We ran transition-state theory on HSE06-D3(BJ)//r2SCAN+rVV10 on pivalic acid adsorbed on methyl-terminated amorphous SiO2 with residual OH (2.8 Si-CH3 and 1.4 OH per nm²), a model of SiOCH (lateral cell area: 1.45 nm²) (remark: not checked against measurements; one patch of a glass that a learned potential made; the slab may have a lower form) and found that its kB T² d ln k_des/dT for molecular desorption at 250 °C is 0.81 eV, its log10 of the rate coefficient for molecular desorption in s⁻¹ at 150 °C is 7.9, its log10 of the rate coefficient for molecular desorption in s⁻¹ at 250 °C is 9.8, its log10 of the rate coefficient for molecular desorption in s⁻¹ at 350 °C is 11.0 and its log10 of the rate coefficient for molecular desorption in s⁻¹ at 450 °C is 11.9.